{"compound": "intermetallic WRh₅Ga₄", "space_group": "P4/mmm, no. 123", "method": "r2SCAN meta-GGA", "mean Bader basin volume (W) [Å³]": 14.4, "mean Bader basin volume (Rh) [Å³]": 16.0, "mean Bader basin volume (Ga) [Å³]": 10.7}
{"compound": "Rb4LuSbCl12", "space_group": "P4/mmm", "method": "r2SCAN+rVV10", "electrons per atom (filled shells, Rb 4p)": 6.0, "band centre from the valence band top (filled shells, Rb 4p) [eV]": -8.89, "electrons per atom (filled shells, Lu 5d)": 1.8, "electrons per atom (filled shells, Lu 4f)": 14, "band centre from the valence band top (filled shells, Lu 4f) [eV]": -2.25, "electrons per atom (filled shells, Sb 5s)": 1.3}
{"compound": "B₂S₂O₉", "space_group": "C2, no. 5", "method": "r2SCAN+rVV10", "mean electron mass [m_e]": 0.65}
{"compound": "holmium platinum arsenide (HoPtAs)", "space_group": "P6₃/mmc, no. 194", "method": "r2SCAN meta-GGA", "electrons per atom (filled shells, As 4p)": 3.8, "band centre from the Fermi level (filled shells, As 4p) [eV]": -4.01}
{"compound": "Ni4CuSb", "space_group": "C2/m", "method": "r2SCAN meta-GGA", "plasma frequency [eV]": 4.76, "rms Fermi velocity [×10⁵ m/s]": 4.05, "resistivity times mean free path [×10⁻¹⁶ Ω m²]": 9.40, "lowest plasma frequency [eV]": 4.04, "highest plasma frequency [eV]": 5.30, "resistivity times mean free path along best axis [×10⁻¹⁶ Ω m²]": 7.83}
{"compound": "potassium chromium titanium sulfide (K₂Cr₂TiS₆)", "space_group": "C2/m, no. 12", "method": "r2SCAN shifted to the HSE06 gap", "refractive index at 589 nm (perpendicular to the ab plane)": 2.52, "refractive index at 589 nm (at 28° from a)": 4.21, "refractive index at 589 nm (at 28° from b)": 4.73}
{"compound": "ZrTi2Ir2In3", "space_group": "Amm2", "method": "r2SCAN meta-GGA", "states at the Fermi level [per eV per atom]": 0.26}
{"compound": "ScRhZn2", "space_group": "Pmmn", "method": "r2SCAN meta-GGA", "elastic constant (C44) [GPa]": 36.8, "elastic constant (C55) [GPa]": 29.6, "elastic constant (C66) [GPa]": 22.8}